Crystal  Case  Functional  Remark  Electric quadrupole coupling constant C_Q of the O-17 nucleus [MHz]
amorphous multicomponent oxide with In, Ga and Zn cations in a mole ratio of 1:2:1  O atom (bonded to 3 Ga; 3.04 Å from the defect) at interstitial H (charge +1; as a hydroxyl; nearest metals Zn at 2.5 Å, Zn at 2.5 Å, Zn at 2.5 Å, Ga at 3.2 Å and Ga at 3.2 Å)  HSE06 on r2SCAN geometries  such values missed their lab check; a learned potential made the glass  5.87
amorphous InGaZnO4 cooled from the melt at 3 K/ps  O atom (bonded to 1 In and 2 Ga; 2.98 Å from the defect) at an O vacancy (charge +2; the missing O was bonded to 1 In, 1 Ga and 2 Zn; nearest metals Zn at 2.1 Å, In at 2.2 Å, Zn at 2.3 Å, Ga at 2.6 Å and Ga at 3.6 Å)  HSE06 on r2SCAN geometries  such values missed their lab check; a learned potential made the glass; includes a lasting rearrangement of the glass  6.13